First-principles data

Calculations on AlTaIn2B8 in No. 191 with DFT-PBEsol yield a formation energy of 0.02 eV/atom.